WMo2VSe8 (space group No. 156) by r2SCAN+D3(BJ) → elastic tensor component C44 15.18 GPa, max. atomic spin moment ms 1.080 μ_B, Hill-averaged Poisson ratio 0.223